Simulation summary

Ru in place of one W atom 5.1 Å below the Si-terminated tetragonal WSi2(112) surface was studied in rev-vdW-DF2 (remark: this method missed its lab check on pure metals), where its reaction energy ΔE for host + Ru(s) → Ru-substituted host + W(s) equals -0.34 eV. The reaction ZnEt2 → ZnEt* + Et* (ZnEt2 = diethylzinc) on bare (110) face of molybdenum (10 Pa gas pressure, 1.12 nm² cell) was studied in transition-state theory on optB88-vdW//r2SCAN+rVV10 (remark: r2SCAN+rVV10 missed its lab check on sticking probabilities; the saddle may be that of another motion), where its log10 of the rate constant from the adsorbed state in s⁻¹ at 250 °C equals 12.5. A tin-on-magnesium substitution in periclase (magnesium oxide) (neutral, defect concentration 1 × 10²⁰ cm⁻³) was studied in HSE06 (partly with r2SCAN force constants) + T-matrix and Boltzmann transport (remark: the same calculation in r2SCAN missed its lab check), where its average defect scattering rate of 2 THz phonons from mass contrast alone equals 2.3 ns⁻¹, its average defect scattering rate of 3 THz phonons from mass contrast alone equals 29 ns⁻¹, its average defect scattering rate of 4 THz phonons from mass contrast alone equals 370 ns⁻¹, its average defect scattering rate of 6 THz phonons from mass contrast alone equals 70 ns⁻¹, its average defect scattering rate of 8 THz phonons from mass contrast alone equals 29 ns⁻¹ and its average defect scattering rate of 12 THz phonons from mass contrast alone equals 21 ns⁻¹. Within r2SCAN with semicore states, a Zn atom (bonded to 4 O at 1.90 to 2.21 Å) in low-density non-crystalline InGaZnO4 (mass density 4.75 g/cm³) (defect-free, melt-quenched sample 2) (remark: such values missed their lab check; a learned potential made the glass) is found to have a ⁶⁷Zn NMR quadrupolar coupling parameter C_Q of 37.7 MHz. A surface Si atom (bonded to H and 2 Si, and to Cl of the adsorbate; level with the adsorbate-free surface's top heavy atom) beside reacted GaCl3 (inserted into a surface Si-Si bond) on (2×1)-reconstructed Si(100) surface with each dimer atom capped by one H (surface coverage 0.85 nm⁻²) was studied in r2SCAN ΔSCF on r2SCAN+rVV10 geometries (remark: its lab check passed, but had no case like this; other products may be lower), where its Si 2p3/2 BE (vs. E_vac of the adsorbate-free surface, one-point calibration to experiment) equals 105.20 eV, its E_B(Si 2p3/2) − E_B(substrate Si 2p3/2) equals 1.35 eV, its Si 2p3/2 XPS shift due to initial-state effects, measured from the substrate's own peak equals 0.93 eV and its final-state contribution to the Si 2p3/2 core-level shift relative to the substrate peak equals 0.42 eV. Within B2GP-PLYP-D3(BJ)//ωB97X-D3(BJ), the gas-phase dissociative ionization e⁻ + Zn(MeCp) → Zn⁺ + MeCp + 2 e⁻ (remark: not checked against measurements) is found to have an E_th (thermochemical, 0 K) of 9.91 eV. Within r2SCAN, an O atom (bonded to 4 In; 3.68 Å from the defect) at an O vacancy (charge +2; the missing O was bonded to 4 In; nearest metals In at 2.0 Å, In at 2.4 Å, In at 2.5 Å, In at 2.7 Å and In at 3.2 Å) in amorphous-phase In2O3 (remark: such values missed their lab check; a learned potential made the glass; includes a lasting rearrangement of the glass) is found to have a ¹⁷O NMR quadrupolar coupling parameter C_Q of 2.14 MHz and an EFG asymmetry parameter η of 0.65. the third transition state in the aqueous cleavage of the Ti-N bond of Ti(NH2)3-NHTi(NH2)3 (a cluster model of a nitrogen-rich nitride of Ti) by HF with H3O⁺ (3 further explicit waters, etchant at 1 mol/L, its parts already together, a path on which the metal first binds the new group; at this point: Ti-N breaks) was studied in B3LYP-D4/C-PCM (remark: the vibrations don't confirm a saddle), where its Ti–N distance to the leaving group equals 3.132 Å and its magnitude of the imaginary wavenumber equals 23 cm-1. Ti on Cd's site in wurtzite CdS (P63mc) was studied in DD-RSH-CAM (remark: less sure for a partly filled d or f shell; this method missed its lab check), where its (2+/+) CTL above the VBM equals 0.82 eV, its (2+/+) CTL below the CBM equals 1.99 eV, its (+/0) CTL above the VBM equals 2.15 eV and its (+/0) CTL below the CBM equals 0.66 eV. Within LDA, the Ruddlesden-Popper phase Sr5Ti4O13 ((001) film at +3% biaxial strain, space group Cmc21, the ideal Ruddlesden-Popper cell's axes a ≤ b) (remark: not checked against measurements; the cell is polar, so this may be a frozen ferroelectric's response) is found to have an ionic contribution to the polarization based on formal charges of 23.4 μC/cm2. hcp-Ru STGB (11-21)[1-100] with O solute (substitutional at a Ru site 0.9 Å from the GB plane, one solute per 0.84 nm²) was studied in r2SCAN (remark: this method missed its lab check), where its solute trapping energy relative to an interstitial site in bulk Ru, negative if trapped equals -0.53 eV. the NiSi(111) surface (Ni/Si-terminated) containing one Si_Ni defect at a depth of 0.3 Å (c > a > b cell setting) was studied in r2SCAN+rVV10 on rescaled rev-vdW-DF2 geometries (remark: the same calculation in rev-vdW-DF2 missed its lab check on pure metals), where its reaction energy for substituting Si for Ni, consuming solid Si and forming ferromagnetic solid Ni equals 1.25 eV and its energy of the impurity at this site relative to the same kind of site 4.0 Å deep (negative means more stable here) equals -1.27 eV. Ti-doped polar orthorhombic ZrO2 (Pca2₁) with Ti on 6.25% of cation sites (ε = 0% (biaxial), (001) film, Zr30Ti2O64 SQS supercell, uniform P reversal, spacer and polar layers trading places) was studied in r2SCAN+rVV10 (remark: this method missed its lab check; real films switch at far lower fields), where its intrinsic coercive field from the maximum slope of the switching path, forward equals 9.3 MV/cm and its intrinsic switching field from the maximum slope of the energy path, backward equals 9.3 MV/cm. Within r2SCAN ΔSCF on r2SCAN+rVV10 geometries, a C atom (in C3H7Cl2Si; bonded to 2 H and 2 C) of reacted Si(nPr)Cl3 (split into C3H7Cl2Si (on Cu) and Cl (on Cu)) on adsorbate-free Cu (111) facet (surface coverage 1.14 nm⁻²) (remark: not checked against measurements; other products may be lower) is found to have a core-level C 1s binding-energy shift (relative to C bonded to 2 H and 2 C in gaseous Si(nPr)Cl3, after adding the adsorbate-free surface's work function) of -1.85 eV, an initial-state part of the C 1s shift (relative to C bonded to 2 H and 2 C in gaseous Si(nPr)Cl3, after adding the adsorbate-free surface's work function) of 0.22 eV and a final-state (screening) part of the C 1s shift (relative to C bonded to 2 H and 2 C in gaseous Si(nPr)Cl3, after adding the adsorbate-free surface's work function) of -2.07 eV. Within rev-vdW-DF2, pseudomorphic Au/Pd(100) (remark: the same calculation in r2SCAN+rVV10 missed its lab check on wetting) is found to have an energy per atom to add ML 1, referenced to strain-free bulk metal (negative if wetting) of -0.43 eV, a formation energy per atom of monolayer 2 relative to the unstrained bulk metal of -0.01 eV, a formation energy per atom of monolayer 3 relative to the unstrained bulk metal of 0.03 eV, a change in surface energy on adding the first monolayer, relative to the bulk metal of -0.90 J/m2, a monolayer binding energy per adatom, relative to atoms in vacuum, for the first ML (> 0 if bound) of 3.80 eV and an energy of the substrate-capped first monolayer relative to the uncapped overlayer, per film atom of 0.31 eV. Within harmonic transition-state theory on optB88-vdW//rev-vdW-DF2, the reaction SiH2Cl2* → SiHCl2* + H* on Si-terminated CoSi2(111) precovered with 6.3 CH2CHCH2 per nm² (1.12 nm² cell) (remark: the same calculation in rev-vdW-DF2 missed its lab check on clean surfaces' barriers; the surface itself rearranges; an adsorbed state may be short-lived; the search may have missed a lower arrangement of the layer; the barrier may be too low, as DFT didn't follow the whole path; a lower path may have been missed) is found to have a 300 °C reverse rate constant per site at unit coverages, log10(k/s⁻¹) of 5.9. Within HSE06 + transition-state theory with r2SCAN prefactors, O-vacancy defect in a-In-Ga-Zn-O of metal composition In:Ga:Zn = 1:4:1 (atomic) (174-atom model no. 4) (remark: a learned potential made the glass; not checked against measurements) is found to have a lg(D / cm² s⁻¹) at 100 °C for q = +2 of -15.0, a lg(D / cm² s⁻¹) at 200 °C for q = +2 of -12.0, a lg(D / cm² s⁻¹) at 300 °C for q = +2 of -10.1 and a lg(D / cm² s⁻¹) at 400 °C for q = +2 of -8.8. Within r2SCAN+rVV10, the etch step (*GeH)(*Si)2SiH + H2O(g) → (*Si)2SiH(OH) + *GeH2 (H2O breaking the Si-Ge dimer bond) on dimerized Si0.5Ge0.5(100)-(2×1) with all dimer atoms singly capped by hydrogen (reacting Si initially bonded to H (1.49 Å), Si (2.35 Å), Si (2.36 Å) and Ge (2.46 Å), breaking the 2.46 Å bond, cell area 1.22 nm²) (remark: one random arrangement of the alloy) is found to have a Si-O distance at the transition state (a bond that the reaction forms) of 1.94 Å, a Ge-H distance at the transition state (a bond that the reaction forms) of 2.37 Å, a scissile O–H bond length in the transition structure of 0.99 Å and a scissile Si–Ge bond length in the transition structure of 3.02 Å. Within HSE06+rVV10 on r2SCAN+rVV10 geometries, an Cd atom adsorbed on divacancy-defective free-standing graphene (remark: the same calculation in r2SCAN+rVV10 missed its lab check) is found to have a binding energy at the most stable site, relative to the free atom (positive = bound) of 1.29 eV, an E_TS − E_free atom for penetration through the sheet of 0.93 eV, a most favorable site energy, adatom on the perfect sheet as reference of -1.11 eV and an energy of the penetration transition state referenced to the adatom on the pristine sheet of 1.11 eV. Within ωB97M-V//ωB97X-D3(BJ), the gas-phase reaction Si(CH3)3(N(CH3)2) + SiH(OSiH3)3 → Si(CH3)3(Si(OSiH3)3) + HN(CH3)2 (second reactant: a molecular model of a hydride; surface modeled: silica) is found to have an Eckart transmission coefficient for the highest-energy transition state at 100 °C of 1, an Eckart transmission coefficient for the highest-energy transition state at 200 °C of 1, an Eckart transmission coefficient for the highest-energy transition state at 300 °C of 1 and an Eckart transmission coefficient for the highest-energy transition state at 400 °C of 1. Within r2SCAN on r2SCAN+rVV10 geometries, one H2 molecule in amorphous C96H54 (a-C:H, [H] = 36 at.%) (at the bottleneck in one periodic cell, closest contact 1.77 Å between H of the gas and H of the glass, opening centred 1.69 Å from the nearest atom of the undisturbed structure) (remark: the same calculation in r2SCAN+rVV10 missed its lab check on average over such films; the glass is a bond-switching model) is found to have a permeation energy barrier ΔE_perm (top of the easiest pathway through the glass, with the free gas as zero) of 0.71 eV and a diffusion activation energy E_D (maximum along the most favourable pathway through the glass, measured from the most stable site) of 0.71 eV. Within B3LYP-D4/C-PCM, the third transition state in the aqueous cleavage of the Ti-N bond of Ti(OH)3-NHTi(OH)3 (a cluster model of the oxidised surface of a nitride of Ti) by H2O2 (keeping its O-O bond) (3 further explicit waters, etchant at 1 mol/L, a path on which the metal first binds the new group; at this point: Ti-O forms and H transfer) is found to have a Ti–N distance to the leaving group of 2.134 Å, a magnitude of the imaginary wavenumber of 783 cm-1, a bond-forming Ti–O distance of 2.029 Å and an angle between the incoming and leaving groups at the reaction center of 94 degrees. the gas-phase reaction CH3C(CH2)NCH2 → CH3CCH + CH2NH was studied in optB88-vdW//PBE0-D3(BJ) (remark: not checked against measurements), where its molar enthalpy of reaction at 298 K equals 152.4 kJ mol⁻¹. Within HSE06-D3(BJ)//r2SCAN+rVV10 with a ωB97M-V cluster correction, the reaction O-SiH2(NEt2)* + NH2 → O-SiH2(NEtCHMe)* + NH3 (hydrogen abstraction by a radical; following O-H* + SiH2(NEt2)2 → O-SiH2(NEt2)* + HNEt2; the grafted Si is bonded to one O of the surface) on low-cristobalite SiO2(101) carrying 4.9 single (Q³) SiOH groups per 100 Å² (lateral cell size 1.63 nm²) (remark: not checked against measurements; depends by tenths of an eV on whether the radical is hydrogen-bonded; depends on whether the radical takes a hydrogen bond) is found to have a barrier height ΔE‡ referenced to the adsorbed reactant state of 0.31 eV, a ΔE_TS (vs. separated reactants) of 0.23 eV, an activation barrier for the reverse reaction, starting from the adsorbed products of 1.02 eV and an overall energy barrier including desorption (largest rise from any state to a subsequent one) of 0.31 eV. N on O's site in HfZrO4 (Pc) (polar orthorhombic phase, Hf and Zr in alternate (001) planes, charge +2, spin 1/2, on the O site with 2 Hf and 1 Zr at a mean 2.11 Å, about C1 symmetry, nucleus: Hf with 6 O at 1.99 to 2.29 Å and 1 N at 2.10 Å, 2.1 Å from the atom with the most spin) was studied in DD-PBE0 on HSE06 geometries, where its net spin within the atom's Voronoi cell equals 0.001 electrons. the reaction IrHF(g) → IrF(g) + H(g) was studied in CCSD(T)//ωB97X-D3(BJ) (remark: not checked against measurements; includes a large, rough spin-orbit shift; a ground state's spin is unsure), where its bond dissociation energy (BDE) at 0 K equals 2.94 eV. the gas-phase reaction cyclo[C(CH3)CH2CH2CHCHCH] → cyclo[C(CH3)CHCH2CHCHCH] + H was studied in rev-vdW-DF2//PBE0-D3(BJ) (remark: not checked against measurements), where its molar enthalpy of reaction at 298 K equals 308.1 kJ mol⁻¹. The reaction Cl* + H* → HCl(g) (recombinative desorption) at the two atoms of one dimer (Ge-Cl and Ge-H) on otherwise chlorine-terminated Ge(001) 2x1 surface (lateral cell area of 2.56 nm²) was studied in transition-state theory on RPBE//r2SCAN+rVV10 (remark: r2SCAN+rVV10 missed its lab check on barriers; the products lie above the transition state), where its log10[k(300 °C)/s⁻¹] equals 1.6, its log10[k(400 °C)/s⁻¹] equals 3.3 and its log10[k(500 °C)/s⁻¹] equals 4.6. Within scalar-relativistic ωB97M-V, an isolated neutral Be–Fe atom pair (lowest state found, impact parameter b = 0, vs. E_cm) (remark: not checked against measurements) is found to have an apsis of the collision at 1 eV of 1.668 Å, an apsis of the collision at 3 eV of 1.387 Å, an apsis of the collision at 10 eV of 1.119 Å, an apsis of the collision at 30 eV of 0.879 Å, an apsis of the collision at 100 eV of 0.656 Å and an apsis of the collision at 300 eV of 0.4618 Å. Within transition-state theory on HSE06-D3(BJ)//r2SCAN+rVV10, the reaction N-H* + Ge2H6 → N-GeH2(GeH3)* + H2 on amorphous Si3N4 surface with 4.3 NH2 nm⁻² and 4.3 NH nm⁻² (10 Pa gas pressure, 1.16 nm² cell) (remark: r2SCAN+rVV10 missed its lab check on sticking probabilities; its edge-sharing tetrahedra may be unusually reactive; one patch of a glass that a learned potential made; the slab has a lower form; with estimated vibrations) is found to have a log10 of the net turnover frequency in s⁻¹ at 150 °C, neglecting competing reactions of -14.0, a log10 of the net turnover frequency in s⁻¹ at 250 °C, neglecting competing reactions of -11.2, a log10 of the net turnover frequency in s⁻¹ at 350 °C, neglecting competing reactions of -9.2 and a log10 of the net turnover frequency in s⁻¹ at 450 °C, neglecting competing reactions of -7.8. Within r2SCAN on HSE06 geometries, a boron-on-silicon substitution in 4H-silicon carbide (4H polytype, charge 0, spin 1/2, on the hexagonal site of Si, about Cs symmetry, nucleus: C with 1 B at 1.65 Å and 3 Si at 1.91 to 1.92 Å, 3.12 Å from the atom with the most spin, mean of 2 alike) is found to have a net spin within the atom's Voronoi cell of 0.040 electrons. The reaction Si-O + H2 → Si-H + H-O of one molecule with one Si-O bond in SiCO glass without hydrogen (carbon content 9 at.%, represented by Si42C10O64) (a single typical 1.61 Å bond between the attacked Si (bound to 4 O) and the leaving O (bound to 2 Si, bond angle 121°)) was studied in r2SCAN+rVV10 (remark: this method missed its lab check on reaction energies; the glass is a bond-switching model; the attacked bond doesn't fully break), where its change in Gibbs free energy on reaction at 1 bar per gaseous species and 25 °C equals 2.20 eV, its change in Gibbs free energy on reaction at 1 bar per gaseous species and 400 °C equals 2.68 eV and its change in Gibbs free energy on reaction at 1 bar per gaseous species and 900 °C equals 3.33 eV.